First-principles data

compound  space group  theory  remark  enthalpy of formation [eV atom⁻¹]
In2Cd4CuNaS8  Amm2  PBEsol  -  -0.6
V7Ge  I4/mmm  vdW-DF2  doubtful: it includes the strain energy of another functional's geometry  0.0
AuPd3Fe2  P4/mmm  LDA  doubtful: it includes the strain energy of another functional's geometry  0.0
Zr2TiS4Se2  Cm  rev-vdW-DF2  -  -1.5
AlInCu2Se4  I-42m  PET-OMat-S (machine-learned potential)  -  -0.5
Pt2CoNi3  Pm  PBEsol  -  0.0
FePt4Ni4  I4/mmm  LDA  doubtful: it includes the strain energy of another functional's geometry  -0.1
Cd2MgIr4Si  Amm2  PBEsol  -  -0.1